Calculated properties

Within a mean-field microkinetic model on optB88-vdW//rev-vdW-DF2 (worse than guessing on published processes), ruthenium thermal ALD on the Ru(0001) surface by alternating Ru(CO)₅ and H₂ pulses (doses: 10 Pa for 2 s then 100 Pa for 10 s, with 5 s purges) (remark: this model missed its lab check; the model has no sink for the precursor's carbon, so any that stays limits growth; unlimited, CVD-like growth from an endless supply of gas, with solid C favoured) is found to have a net Ru growth per cycle (100 °C) of 8.0 atoms/nm², a net Ru growth per cycle (200 °C) of 5600 atoms/nm², a net Ru growth per cycle (300 °C) of 140000 atoms/nm² and a net Ru growth per cycle (400 °C) of 130000 atoms/nm².
Within a mean-field microkinetic model on rev-vdW-DF2 (worse than guessing on published processes), thermal ALD of RuSi on Ru/Si-terminated CsCl-type RuSi(110) from Ru(Me-amd)2(CO)2, then SiH3Cl (doses: 10 Pa for 2 s then 100 Pa for 10 s, with 5 s purges, Me-amd: N,N'-dimethylacetamidinate) (remark: this model missed its lab check; growth from the precursor alone may be false; the model has no sink for the precursor's carbon, so any that stays limits growth; saturation is unsure, as dense layers rebuild the surface; no growth of RuSi, with solid Si3N4 favoured; that may be false, as this functional puts deposition too far uphill; not yet steady) is found to have a net Ru growth per cycle (300 °C) of 0.016 atoms/nm² and a net Si growth per cycle (300 °C) of 0.024 atoms/nm².